First-principles data

compound	space group	functional	result
Ga4AlN2Sb3	R3m, No. 160	PBEsol	lowest optical phonon at the zone centre (negative if imaginary) 31.17 cm⁻¹
YNi2B2C	I4/mmm, No. 139	PBEsol+DMFT	largest lasting moment of a d shell in the paramagnet 0.050 μB; largest instantaneous moment of a d shell 1.044 μB; mass enhancement of the quasiparticles 1.171
Ti2In	Cmcm, No. 63	HSE06	computed band gap 0.00 eV
SrCd2O3	Immm	HSE06	computed smallest direct gap 2.035 eV